{"compound": "cubic FeLa₃Sb", "space_group": "Pm-3m", "method": "r2SCAN+rVV10", "bulk modulus [GPa]": 59}
{"compound": "orthorhombic Zr₂ScSb", "space_group": "Cmcm", "method": "r²SCAN", "average QTAIM charge of Sc [e]": 1.44, "average QTAIM charge of Zr [e]": 0.27, "average QTAIM charge of Sb [e]": -1.98}